Within r²SCAN, Mg2ZnSb2 (space group P3m1) is found to have a V/N of 24.7 Å^3/atom.
Within r²SCAN, MnNi5 (space group P-62m) is found to have a reflectivity at 450 nm of 55 %, a reflectivity at 550 nm of 61 %, a reflectivity at 633 nm of 66 % and a reflectivity at 650 nm of 66 %.
KTlCoI4 (space group P21/m) was studied in r2SCAN+U+rVV10, where its E_above_hull equals 4 meV per atom, its mass per unit volume equals 4.91 g/cm3 and its DFT+SOC formation energy equals -0.773 eV atom⁻¹.
Ti8Bi2Sb (space group C2/m) was studied in r²SCAN, where its net spin moment equals 0.00 μB/atom.
Ge2P2S6 (space group P21/c) was studied in r²SCAN, where its mean Bader effective charge Q_B of Ge equals 0.94 e, its mean Bader effective charge Q_B of P equals 1.26 e and its mean Bader effective charge Q_B of S equals -0.73 e.
Within r²SCAN, Gd3GaN (space group Pm-3m) is found to have a real permittivity ε′ at 633 nm of 8.6 and an optical dielectric constant (imaginary part, 633 nm) of 22.
Within r²SCAN, K3V5S10 (space group P1) is found to have a computed min. direct gap of 0.18 eV.
Within HSE, K2PuCl6 (space group P-1) is found to have a computed energy gap of 2.92 eV.
Within r2SCAN+rVV10, BaZrSeS2 (space group P4/mmm) is found to have an electron effective mass in the ab plane of 0.31 m₀ and an electron effective mass along the c axis of 0.20 m₀.
Within r²SCAN, Rb3H3P2O8 (space group C2/m) is found to have a 4p-projected electron count per Rb site in the occupied bands of 6.0, a VBM-referenced center of mass of the occupied Rb 4p partial DOS of -8.42 eV, a 1s-projected electron count per H site in the occupied bands of 0.4, a VBM-referenced center of mass of the occupied H 1s partial DOS of -7.26 eV, a 3p-projected electron count per P site in the occupied bands of 1.1 and a VBM-referenced center of mass of the occupied P 3p partial DOS of -4.65 eV.
C13H24N2O (space group P2/c) was studied in r2SCAN+rVV10, where its conduction-band effective mass equals 3.40 m₀.
Rb2Sm2ZrSe6 (space group C2/m) was studied in r2SCAN+rVV10, where its heat of formation equals -1.90 eV atom⁻¹.